First-principles data

Calculations on monoclinic W-Ni-Pt-Cu compound WNi₃Pt₃Cu₅ [Cm] with SevenNet-l3i5 (machine-learned potential) yield an enthalpy of formation of -0.1 eV atom⁻¹.